r2SCAN meta-GGA predicts that cubic AuBi2(100) surface in Pa-3 has a surface energy of 0.32 J/m². r2SCAN+rVV10 predicts that monoclinic SrPd2Bi2(013) surface in P21/m has a surface energy of 0.82 J/m². r2SCAN+rVV10 gives orthorhombic C8O4Se2(101) surface in Pnnm a surface energy of 0.14 J/m². r2SCAN meta-GGA gives the (110) surface of Zn3MoN4 in Pmn21 a surface energy of 1.03 J/m².